Task: estimate the r²SCAN result for Fe6NiPt (space group P4/mmm, tetragonal).
Answer: lattice constant a 4.038 Å, lattice constant c 6.032 Å, density 9.943 g/cm³, mean distance to the nearest neighbour 2.501 Å and mean distance from Ni to its 8 nearest neighbours 2.482 Å

Q: What does GGA-PBEsol give for neutral Pt_Ge in Ge2Pt3SiTi3 (space group Imm2, orthorhombic) (calculated in a cell of 36 atoms) (remark: doubtful: the moment doesn't fit the electron count, so bands are partly filled on this k-mesh)?
A: The net spin moment of the cell is 0.746 μB and the largest spin moment on one atom is 0.097 μB.

Task: estimate the PET-OMat-S+D3(BJ) (machine-learned potential) result for Se substituting for As (site 3 of 4) in InAl2As2Sb (space group P3m1) (1 in 12).
Answer: substitution energy 0.2 eV

Task: estimate the GGA-PBEsol result for a neutral O interstitial in MgGa2SnN4 (space group Pm) (32-atom cell, from the pure elements).
Answer: defect formation energy 0.4 eV